Crystal & Space group & System & Theory & Remark & Result \\
\hline
hafnium(IV) oxide (HfO$_2$) & - & primary O recoil, monoclinic baddeleyite, a < b < c, β = 99°, PKA coordinated by 4 Hf, 192-atom supercell at 0 K, recoil direction about 3° from [010] and 48° from the direction to a bonded neighbor, impact parameter 0.4 Å to the O atom 2.7 Å ahead, single trajectory at a PKA energy of 24.8 eV & r2SCAN molecular dynamics & may be off, as a trajectory didn't conserve energy well & potential energy over the perfect crystal's (at 313.19 fs) 11.67 eV; potential energy over the perfect crystal's (at 470.68 fs) 9.74 eV; potential energy over the perfect crystal's (at 703.18 fs) 8.08 eV \\
elemental silicon (Si) & Fd-3m & primary Si recoil, 144-atom simulation box at 0 K, one trajectory at recoil energy 24.8 eV, 4 bonded Si neighbours, knock-on along [-1 0.03 0.54] at 40° to the direction towards one of them, Si atom 3.7 Å forward along the recoil axis and 1.1 Å off it & RPBE on r2SCAN geometries & not checked against measurements & potential energy over the perfect crystal's (at the trajectory's highest frame) 18.47 eV \\
trisilicon tetranitride (Si$_3$N$_4$) & - & primary N recoil, β-Si$_3$N$_4$, 182-atom supercell, T = 0 K, single 17.2 eV recoil event, site not on a 3-fold axis, coordinated by 3 Si, initial velocity ≈3° from [-1010] and 55° from the vector to a bonded atom, N lying 4.1 Å along and 0.5 Å off the recoil line & r2SCAN molecular dynamics & - & potential energy over the perfect crystal's (at 26.73 fs) 13.40 eV; potential energy over the perfect crystal's (at 39.31 fs) 14.30 eV; potential energy over the perfect crystal's (at 60.37 fs) 14.12 eV; potential energy over the perfect crystal's (at 88.11 fs) 13.40 eV; potential energy over the perfect crystal's (at 130.75 fs) 13.95 eV; potential energy over the perfect crystal's (at 195.06 fs) 13.21 eV \\
Al2O3 & - & recoiling O atom, corundum structure, bonded to 4 Al, 190-atom cell at 0 K, kicked about 3° off [0001], 49° from pointing at a bonded neighbour, on a line that passes 0.3 Å from the O atom 4.3 Å ahead, one trajectory after a recoil of 35.7 eV & r2SCAN molecular dynamics & - & potential energy over the perfect crystal's (at 2.74 fs) 2.82 eV; potential energy over the perfect crystal's (at 3.88 fs) 5.33 eV; potential energy over the perfect crystal's (at 5.69 fs) 9.92 eV; potential energy over the perfect crystal's (at 8.42 fs) 15.59 eV; potential energy over the perfect crystal's (at 12.56 fs) 17.49 eV; potential energy over the perfect crystal's (at 18.56 fs) 21.99 eV \\